First-principles data

Formula, System, Functional, Remark, Result
"SiO2(101) (α-cristobalite, OCH3 coverage 4.9 nm⁻²)", "reaction OMe* + MoOCl4 → Cl* + MoOCl3(OMe), slab cell with a surface area of 1.63 nm²", r2SCAN+rVV10, -, Bader net atomic charge of the reacting Si at the saddle point 3.30 e; Bader net atomic charge of the reacting O at the saddle point -1.16 e; Bader net atomic charge of the reacting Mo at the saddle point 2.47 e; Bader net atomic charge of the reacting Cl at the saddle point -0.69 e
hydroxyl-covered wurtzite ZnO(0001) (bridging OH coverage 5.6 nm⁻²), "reaction O-[C3H9Si]* + MoO2Cl2 → O-MoOCl2(O[C3H9Si])* at a full inhibitor layer of (dimethylamino)trimethylsilane (bound by SiMe3(NMe2) + H* → SiC3H9* + C2H7N; 2.8 per nm²), less one molecule per cell,, slab cell with a surface area of 1.44 nm²", r2SCAN+rVV10, an unconfirmed saddle; other bonds change too; the polar slab has an unscreened field, Bader net atomic charge of the reacting Si at the saddle point 3.00 e; Bader net atomic charge of the reacting Mo at the saddle point 2.60 e
bare Ru(0001), "reaction C5H14NSi* → CH2* + C4H12NSi* at a full inhibitor layer of (dimethylamino)trimethylsilane (bound by SiMe3(NMe2) → SiC5H14N* + ½ H2; 1.9 per nm²), 1.57 nm² cell", r2SCAN+rVV10, -, Bader net atomic charge of the reacting Si at the saddle point 2.68 e; Bader net atomic charge of the reacting C at the saddle point -0.94 e; Bader net atomic charge of the reacting N at the saddle point -1.39 e